{"formula": "cotunnite HfO2", "sg": "Pnma, no. 62", "case": "+2.4% biaxial strain in the (001) plane, other dimensions held", "xc": "PBEsol", "ΔE vs. the undeformed cell [meV atom⁻¹]": 19.25, "mean biaxial stress (tension positive) [GPa]": 12.33}
{"formula": "InAl2N3", "sg": "P-3m1, no. 164", "case": "+1.6% uniaxial strain along [11-20]", "xc": "SG4", "ΔE vs. the undeformed cell [meV atom⁻¹]": 2.782, "uniaxial stress (+ tensile, − compressive) [GPa]": 5.833}
{"formula": "MgCN2", "sg": "P63/mmc, no. 194", "case": "-3.6% uniaxial strain along [1-100], other dimensions held", "xc": "SevenNet-l3i5 (machine-learned potential)", "ΔE vs. the undeformed cell [meV atom⁻¹]": 5.515, "uniaxial stress (+ tensile, − compressive) [GPa]": -4.500}
{"formula": "Rh2ZnIn", "sg": "P4/mmm", "case": "+1% biaxial strain in the (110) plane", "xc": "PET-OMat-S (machine-learned potential)", "ΔE vs. the undeformed cell [meV atom⁻¹]": 2.558, "mean biaxial stress (tension positive) [GPa]": 2.615}
{"formula": "Hg3ZnSTe3", "sg": "R3m, no. 160", "case": "-1.2% biaxial strain in the (11-20) plane", "xc": "SevenNet-0 (machine-learned potential)", "ΔE vs. the undeformed cell [meV atom⁻¹]": -4.515, "mean biaxial stress (tension positive) [GPa]": -0.514}
{"formula": "AlB3P2As2", "sg": "P3m1, no. 156", "case": "-1% biaxial strain in the (0001) plane", "xc": "PET-OMat-S (machine-learned potential)", "ΔE vs. the undeformed cell [meV atom⁻¹]": 2.170, "mean biaxial stress (tension positive) [GPa]": -2.451}
{"formula": "ZnTe", "sg": "F-43m, no. 216", "case": "-1.2% uniaxial strain along [001]", "xc": "r²SCAN", "ΔE vs. the undeformed cell [meV atom⁻¹]": 0.582, "uniaxial stress (+ tensile, − compressive) [GPa]": -0.497}
{"formula": "Cd2Zn2S3Se", "sg": "Cmm2", "case": "+1.2% uniaxial strain along [010]", "xc": "Stillinger-Weber (force field)", "ΔE vs. the undeformed cell [meV atom⁻¹]": 1.077, "uniaxial stress (+ tensile, − compressive) [GPa]": 1.252}